Simulation summary

crystal & space group & theory & magnetic moment [μB/atom] \\
\hline
K$_{3}$Bi$_{3}$HfS$_{8}$ & #166 & r²SCAN+rVV10 & 0.00 \\
Cs$_{3}$La$_{6}$Sb$_{3}$TeS$_{5}$ & #157 & r²SCAN+rVV10 & 0.00 \\
Al$_{4}$Si$_{3}$O$_{12}$ & #2 & r²SCAN & 0.00 \\
La2NiSiO6 & R-3 & r²SCAN & 0.00 \\
Y3Sb5O12 & I213 & r²SCAN & 0.00 \\
CuCo$_{4}$Pd$_{2}$Te$_{12}$ & #8 & r²SCAN+rVV10 & 0.00 \\
TiMoC$_{2}$ & #187 & r²SCAN & 0.00 \\
LiAl$_{3}$P$_{2}$Te$_{2}$ & #115 & r²SCAN+rVV10 & 0.00 \\